Task: estimate the HSE06 result for Cu4Li2Te8TiW [I-4m2, tetragonal].
Answer: V/N 28.9 A^3/atom

Q: What does r2SCAN+rVV10 give for BMoSe3 [P-3m1, trigonal]?
A: The V/N is 18.8 A^3/atom.

Task: estimate the HSE06+D3 result for SbScTe3 [Pnma, orthorhombic].
Answer: V/N 30.0 A^3/atom

Q: What does r2SCAN+U give for Ca9FeO10 [C2/m, monoclinic]?
A: The V/N is 13.4 A^3/atom.

Q: What does r2SCAN give for V2CH [P3m1, trigonal]?
A: The V/N is 8.8 A^3/atom.

Q: What does r2SCAN give for LuS2 [C2/m, monoclinic]?
A: The V/N is 23.5 A^3/atom.

Q: What does r2SCAN+rVV10 give for BaSe7Tl4 [P4212, tetragonal]?
A: The V/N is 27.8 A^3/atom.

Q: What does r2SCAN give for In2N4W [Fd-3m, cubic]?
A: The V/N is 12.8 A^3/atom.